{"formula": "polar dissociation of an isolated GeH2 molecule to GeH⁺ and H⁻ by electron impact", "xc": "B2GP-PLYP-D3(BJ)//ωB97X-D3(BJ)", "remark": "not checked against measurements", "thermochemical threshold at 0 K [eV]": 10.06}
{"formula": "tantalum nitride (Ta2N)", "sg": "P-31m, No. 162", "case": "Ru_N, most favorable crystallographically distinct site", "xc": "DFT-r2SCAN", "Ru Bader charge [e]": -1.54, "μ(Ru) [μ_B]": 0.0, "defect relaxation volume [Å3]": 16.0, "closest Ru-Ta contact [Å]": 2.29}
{"formula": "the gas-phase dissociative electron attachment e⁻ + Mo(allyl)(CO) → Mo(CO)⁻ + allyl", "xc": "r²SCAN-D4//ωB97X-D3(BJ)", "remark": "not checked against measurements; a ground state's spin is unsure", "thermochemical threshold at 0 K [eV]": 2.03}
{"formula": "YPdGa2 intermetallic", "sg": "Cmcm, No. 63", "case": "r2SCAN-relaxed structure, a < c < b", "xc": "PBEsol + Boltzmann transport with a constant relaxation time", "remark": "the same calculation in r2SCAN missed its lab check on Hall coefficients for a constant mean free path", "ordinary Hall coefficient for B ∥ a and ωcτ ≪ 1 at 295 K (RH < 0 for electrons) [×10⁻¹⁰ m³/C]": 2.16, "ordinary low-field Hall coefficient RH for B ∥ b at 295 K (negative for electrons) [×10⁻¹⁰ m³/C]": 7.66, "295 K low-field ordinary Hall coefficient (B along c, electrons negative, holes positive) [×10⁻¹⁰ m³/C]": 4.67, "directional mean of the ordinary Hall coefficient for ωcτ ≪ 1 at 295 K (RH < 0 for electrons) [×10⁻¹⁰ m³/C]": 4.83}
{"formula": "wz-AlN:Zn,Ta with 25% Zn and 12.5% Ta as percentages of all cation sites", "case": "fully relaxed, one Al30Zn12Ta6N48 SQS, uniform switching through the layered hexagonal (P6_3/mmc) structure", "xc": "r²SCAN+rVV10", "remark": "this method missed its lab check; real films switch at far lower fields", "intrinsic coercive field from max. dE/dP along the path, forward switching [MV/cm]": 19.7, "intrinsic Ec from the steepest slope of the path (backward) [MV/cm]": 19.6}
{"formula": "molybdenum boride (Mo3B2)", "sg": "P4/mbm, No. 127", "case": "(101) single crystal, in-plane transport perpendicular to [010], fully diffuse surface scattering (p = 0)", "xc": "r²SCAN + a Boltzmann size-effect model", "remark": "not checked against measurements; its bulk resistivity comes from a calculation that missed its lab check", "square-wire resistivity at 295 K and 5 nm linewidth [uOhm cm]": 37.0, "square-wire resistivity at 295 K and 10 nm linewidth [uOhm cm]": 28.6, "square-wire resistivity at 295 K and 20 nm linewidth [uOhm cm]": 24.5}
{"formula": "amorphous ternary oxide containing gallium and zinc in a mole ratio of 1 to 1", "case": "Zn atom (neighbours O at 1.91, 1.99 and 2.06 Å; nearest metal Zn at 2.87 Å; 1.91 Å from the defect) at an O vacancy (charge +1; the missing O was bonded to 4 Zn; nearest metals Zn at 1.9 Å, Zn at 1.9 Å, Zn at 2.1 Å, Zn at 2.8 Å and Ga at 3.3 Å)", "xc": "HSE06 on r²SCAN geometries", "remark": "not checked against measurements; a learned potential made the glass; the isotropic part lacks core polarization; this form is never the stable one in HSE06", "a_iso(⁶⁷Zn) [MHz]": 199, "⁶⁷Zn hyperfine principal value (smallest in magnitude) [MHz]": 190, "⁶⁷Zn hyperfine coupling Ayy (intermediate-magnitude principal value) [MHz]": 195, "⁶⁷Zn hyperfine principal value (largest in magnitude) [MHz]": 212}
{"formula": "HF on bare silicon(111), (2×2) with adatoms and rest atoms", "case": "adsorbed as the whole molecule, 0.65 per square nanometre", "xc": "ωB97M-V//r²SCAN+rVV10", "remark": "the same calculation in r2SCAN+rVV10 missed its lab check; at best metastable, as a reacted form is lower in r2SCAN+rVV10", "adsorption energy E_ads (negative = exothermic) [eV]": -0.37}
{"formula": "amorphous phase of In-Ga-Zn-O with 3:1:1 cation stoichiometry", "case": "In atom (neighbours O at 2.09, 2.10, 2.19, 2.22, 2.32 and 2.62 Å; nearest metal Zn at 2.98 Å; 3.04 Å from the defect) at interstitial H (charge +1; as a hydroxyl; nearest metals In at 2.6 Å, In at 2.6 Å, In at 3.0 Å, Ga at 3.2 Å and In at 3.8 Å)", "xc": "HSE06 on r²SCAN geometries", "remark": "such values missed their lab check, which had only other elements; a learned potential made the glass", "¹¹⁵In quadrupolar coupling constant C_Q [MHz]": 309, "ηQ": 0.57}
{"formula": "CHCCHCHCC(ads) → CCHCHCC(ads) + CH(ads) on Ru(10-11)", "xc": "rev-vdW-DF2", "remark": "this method missed its lab check", "activation energy (Ea) relative to the adsorbed reactant state [eV]": 0.98}
{"formula": "wz-ZnO:Na,B with 4.17% Na and 4.17% B as percentages of all cation sites", "case": "zero stress, single Zn44Na2B2O48 SQS, monodomain state", "xc": "DFT (LDA)", "remark": "not checked against measurements", "elastic constant C11 [GPa]": 214, "elastic constant C12 [GPa]": 132, "elastic constant C13 [GPa]": 118, "elastic constant C33 [GPa]": 235, "elastic constant C44 [GPa]": 39}
{"formula": "low-density amorphous structure of InGaZnO4 at 5.53 grams per cubic centimetre", "case": "Zn atom (bonded to 4 O; 3.54 Å from the defect) at interstitial H (charge -1; as a hydroxyl; nearest metals Zn at 2.3 Å, In at 2.5 Å, In at 2.6 Å, In at 3.0 Å and Ga at 3.5 Å)", "xc": "LAK on r²SCAN geometries", "remark": "such values missed their lab check; a learned potential made the glass; metals trap two of the electrons, and in HSE06 such forms are almost never as stable as charge +1; includes a lasting rearrangement of the glass", "C_Q (e²qQ/h) of ⁶⁷Zn [MHz]": 20.8}
{"formula": "lithium copper germanide (LiCu2Ge)", "sg": "Fm-3m, No. 225", "case": "structure optimized with r2SCAN", "xc": "DFT-r2SCAN", "resistivity–mean free path product, constant-λ approximation [×10⁻¹⁶ Ω m²]": 9.35}
{"formula": "amorphous phase of In-Ga-Zn-O with 5:1:6 cation stoichiometry", "case": "Ga atom (bonded to 4 O; 2.88 Å from the defect) at an O vacancy holding one H (charge +1; as H on metal; the missing O was bonded to 1 In, 1 Ga and 2 Zn; nearest metals Zn at 1.9 Å, In at 2.0 Å, Ga at 2.9 Å, Zn at 3.5 Å and Zn at 3.6 Å)", "xc": "HSE06 on r²SCAN geometries", "remark": "such values missed their lab check; a learned potential made the glass; includes a lasting rearrangement of the glass", "gallium-71 quadrupolar coupling C_Q [MHz]": 23.4}
{"formula": "gaseous MnMe2", "case": "name: dimethylmanganese", "xc": "CCSD(T)//ωB97X-D3(BJ)", "vertical IE [eV]": 8.82}
{"formula": "a shorted capacitor of tetragonal (P4mm) PbTiO3 (001) between TiN(001) electrodes", "case": "16 cation planes thick, ending in TiO2 below and PbO above, rock-salt TiN strained to fit the film, abrupt single-domain model, polarized toward the top interface, planes counted from the interface that the polarization points away from", "xc": "r²SCAN+rVV10", "remark": "not checked against measurements; the electrode is strained by up to 8.1%", "layer-averaged cation Bader charge (cation layer 1) [e]": 2.25, "layer-averaged cation Bader charge (cation layer 2) [e]": 1.43, "layer-averaged cation Bader charge (cation layer 3) [e]": 2.28, "layer-averaged cation Bader charge (cation layer 4) [e]": 1.42, "layer-averaged cation Bader charge (cation layer 5) [e]": 2.28, "layer-averaged cation Bader charge (cation layer 6) [e]": 1.43}
{"formula": "unsupported (001) nanosheet comprising 6 cationic layers of t-ZrO2 (P42/nmc)", "case": "indexing cell 3.6 Å × 3.6 Å × 5.2 Å, HF uptake of 2 per 26 Å² per side", "xc": "r²SCAN+rVV10", "remark": "not checked against measurements; it may have no barrier to the lower form; only metastable", "interlayer spacing between cation layers 1 and 2 (numbered from the surface, averaged over both faces) [Å]": 2.787, "interlayer spacing between cation layers 2 and 3 (numbered from the surface, averaged over both faces) [Å]": 2.571, "interlayer spacing between cation layers 3 and 4 (numbered from the surface, averaged over both faces) [Å]": 2.580}
{"formula": "low-density amorphous SiO2", "case": "one H2O molecule, most stable site in a single supercell, center 2.82 Å from the nearest unperturbed host atom, shortest guest–host distance d(H–O) = 2.32 Å", "xc": "r²SCAN on r²SCAN+rVV10 geometries", "remark": "not checked against measurements; the glass is a bond-switching model", "ΔE_sol (free gas → dissolved state, negative if exothermic) [eV]": -0.31}
{"formula": "amorphous phase of In-Ga-Zn-O with 1:3:2 cation stoichiometry", "case": "O atom (neighbours Ga at 1.80 Å (which has 4 O), Zn at 1.94 Å (5 O), Zn at 1.95 Å (4 O); 2.33 Å from the defect) at interstitial H (charge 0; as H on metal; nearest metals Zn at 1.9 Å, Zn at 2.5 Å, Ga at 2.5 Å, Zn at 2.7 Å and Ga at 3.0 Å)", "xc": "HSE06 on r²SCAN geometries", "remark": "a learned potential made the glass; the structure isn't a minimum in HSE06; this form is never the stable one in HSE06", "¹⁷O isotropic hfcc [MHz]": -21.5, "¹⁷O HFC tensor principal value of least magnitude [MHz]": -3.2, "intermediate-magnitude principal component of the oxygen-17 hyperfine interaction [MHz]": -3.7, "largest-magnitude ¹⁷O A-tensor principal component [MHz]": -57.5}
{"formula": "CuAl2 intermetallic", "sg": "I4/mcm, No. 140", "case": "chlorine trapped by the copper vacancy, Cl coordinated by 4 Al and 2 Cu, one Al displaced from its own site onto the Cu sublattice, vacancy formation energy included, Cl referenced to Cl2 gas and removed Cu to elemental Cu", "xc": "DFT-r2SCAN", "remark": "not checked against measurements", "solution energy without ZPE correction [eV]": 1.63, "heat of solution with zero-point correction [eV]": 1.65}
{"formula": "(2×4) mixed-dimer phase of the bare InP(001) surface", "case": "reaction GaCl3(g) → GaCl2* + Cl* (dissociative adsorption; GaCl2 goes to the P atom and Cl to the In atom) at the two atoms of one dimer (bare In and bare P), 2.77 nm² surface cell", "xc": "r²SCAN+rVV10", "remark": "the saddle may be that of another motion", "net Bader charge of the reacting In atom at the saddle point [e]": 0.72, "net Bader charge of the reacting P atom at the saddle point [e]": -0.89, "net Bader charge of the reacting Ga atom at the saddle point [e]": 1.30, "net Bader charge of the reacting Cl atom at the saddle point [e]": -0.65}
{"formula": "NH2/NH-terminated β-Si3N4(0001) with 6.0 NH2 nm⁻² and 6.0 NH nm⁻²", "case": "C atom (in C4H10Al; bonded to 3 H and C; one of 2 alike) of the adsorbed product of the step N-H* + AlEt3 → N-AlEt2* + C2H6, θ = 0.67 nm⁻²", "xc": "HSE06 ΔSCF on r²SCAN+rVV10 geometries", "remark": "not checked against measurements; the product may have lower forms", "C 1s core-level shift with respect to C bound to 3 H and one C in gas-phase triethylaluminum [eV]": -1.76}
{"formula": "amorphous In-Zn oxide (In:Zn = 1:3)", "case": "In atom (neighbours O at 2.10, 2.11, 2.16, 2.19 and 2.20 Å; nearest metal Zn at 2.95 Å), defect-free, quenched sample 1", "xc": "DFT-r2SCAN", "remark": "not checked against measurements; a learned potential made the glass", "In 1s BE shift (initial state only) vs. mean In BE of the defect-free film [eV]": 0.10}
{"formula": "product complex of the gas-phase protolysis Ir(C2H4)2Cp + HI → Ir(C2H4)2I + CpH", "case": "multiplicity = 1", "xc": "ωB97X-D3(BJ)", "entropy minus the summed entropies of the isolated reactants, all at 1 bar and 298 K [J/(mol K)]": -164.1, "net charge of the first reactant fragment from Hirshfeld population analysis [e]": 0.22}
{"formula": "a rearranged form of bare β-Ga2O3(010), after replacing 10.2 O per nm² by 2 F each", "case": "1.37 nm² cell", "xc": "rev-vdW-DF2//r²SCAN+rVV10", "remark": "a rebuilt layer, which a real surface needn't reach", "vacuum level shift relative to the unmodified surface, referenced to the electrostatic potential deep in the slab [eV]": 0.81}
{"formula": "Hf0.5Zr0.5O2 in the tetragonal P42/nmc phase with 6.25% lanthanum and 6.25% tantalum substitution on the cation sublattice", "case": "εxx = εyy = -2% referred to the polar phase's (001) plane, this phase's own lowest-energy orientation, one SQS realization, Hf14Zr14La2Ta2O64", "xc": "DFT (LDA)", "remark": "the same calculation in r2SCAN+rVV10 missed its lab check; functionals disagree widely", "average clamped static dielectric constant": 44.6, "static εr normal to the film (constant strain, C4 axis along the film normal)": 24.7, "lowest principal static dielectric constant at constant strain": 24.7, "intermediate principal value of the clamped static dielectric tensor": 45.2, "largest principal static relative permittivity ε^S": 63.9}
{"formula": "reaction Al(CH3CH(CH2)CH3)2* → Al(CH3CH(CH2)CH3)* + CH3CH(CH2)CH3* on Al-terminated RuAl(100)", "xc": "harmonic transition-state theory on optB88-vdW//rev-vdW-DF2", "remark": "the same calculation in rev-vdW-DF2 missed its lab check on barriers", "log10 of the forward rate constant in s⁻¹ at 200 °C": 7.3, "log10 of the forward rate constant in s⁻¹ at 300 °C": 8.3, "log10 of the forward rate constant in s⁻¹ at 400 °C": 9.0, "log10 kb (s⁻¹ per site, unit coverages) at 300 °C": 10.4}
{"formula": "amorphous phase of In-Ga-Zn-O with 3:1:2 cation stoichiometry", "case": "O atom (bonded to 2 In and 1 Zn; 3.18 Å from the defect) at an O vacancy holding one H (charge +1; as H on metal; the missing O was bonded to 4 In; nearest metals In at 2.0 Å, In at 2.3 Å, In at 2.4 Å, In at 2.4 Å and In at 3.4 Å)", "xc": "LAK on r²SCAN geometries", "remark": "such values missed their lab check; a learned potential made the glass; the structure isn't a minimum in HSE06; includes a lasting rearrangement of the glass", "oxygen-17 quadrupolar coupling C_Q [MHz]": 4.64}
{"formula": "cleavage of the Si–C bond in Si(OH)3-CH2SiH3 (model cluster for SiC or SiCO) by aqueous HF2⁻", "case": "1 further explicit water, etchant at 1 mol/L, associative path", "xc": "LC-ωPBE-D3(BJ)/SMD//B3LYP-D4", "remark": "this method missed its lab check; the change with temperature is unreliable; B3LYP-D4 and ωB97M-V disagree, so the saddle may be misplaced; with so few waters the separated reactants lie too high, so the etchant seems too reactive", "log₁₀(k_TST/s⁻¹) per bond (80 °C, [etchant] = 1 M)": -11.0}
{"formula": "gas-phase reaction WMeF5 → WF5 + Me", "xc": "ωB97M-V//PBE0-D3(BJ)", "ΔH_diss(298 K) of the bond [kJ/mol]": 190.1, "ΔG (298 K, 1 bar) [kJ/mol]": 141, "ΔG (500 K, 1 bar) [kJ/mol]": 108, "ΔG (700 K, 1 bar) [kJ/mol]": 75}
{"formula": "5-layer stack of MoS2 in AbA CaC BcB CaC AbA stacking", "case": "stacking notation starts at the bottom, capitals mark anions", "xc": "optB86b-vdW", "remark": "not checked against measurements", "VBM relative to the vacuum level above [eV]": -5.567, "EC − E_vac,top [eV]": -4.590}
{"formula": "gaseous SOCl2", "case": "name: thionyl chloride", "xc": "r²SCAN-D4//ωB97X-D3(BJ)", "remark": "this method's mean absolute error is over its lab check's limit", "electron affinity (adiabatic) [eV]": 2.59}